{"compound": "monoclinic Ag2CeCl6Na", "space_group": "P2_1/c, no. 14", "method": "r2SCAN+U", "average Bader volume per Na atom [Å³]": 9.3, "average Bader volume per Ag atom [Å³]": 21.7, "average Bader volume per Ce atom [Å³]": 20.1, "average Bader volume per Cl atom [Å³]": 30.6}
{"compound": "triclinic Ga3Zn7", "space_group": "P-1, no. 2", "method": "r²SCAN", "average Bader volume per Zn atom [Å³]": 15.1, "average Bader volume per Ga atom [Å³]": 17.3}
{"compound": "rhombohedral BaCs2O12Os3", "space_group": "R-3m, no. 166", "method": "r²SCAN", "average Bader volume per Cs atom [Å³]": 32.5, "average Bader volume per Ba atom [Å³]": 23.6, "average Bader volume per Os atom [Å³]": 9.6, "average Bader volume per O atom [Å³]": 13.8}
{"compound": "trigonal K3O9Os2Y", "space_group": "P-3m1, no. 164", "method": "r²SCAN", "average Bader volume per K atom [Å³]": 16.1, "average Bader volume per Y atom [Å³]": 12.0, "average Bader volume per Os atom [Å³]": 10.0, "average Bader volume per O atom [Å³]": 12.8}